Calculated properties

r²SCAN with semicore states predicts that an O atom (bonded to 3 Ga at 1.85 to 1.97 Å) in InGaZnO₄ in a low-density amorphous state at 4.75 g/cm³ (non-defective cell, melt-quench realization 8) (remark: such values missed their lab check; a learned potential made the glass) has a ¹⁷O quadrupolar coupling constant C_Q of 3.76 MHz.